| formula | space group | case | method | volume [Å³/atom] |
|---|---|---|---|---|
| GeSiCSn | Cc, no. 9 | at p = 5 GPa | HISS | 16.8 |
| Ta3ZrW2 | P4/mmm, no. 123 | - | r2SCAN meta-GGA | 18.0 |
| InAl2As3 | Imm2, no. 44 | at p = 2 GPa | DFT-LDA | 23.4 |
| Sc3PtCu2 | P2/m, no. 10 | - | DFT (PBEsol) | 16.8 |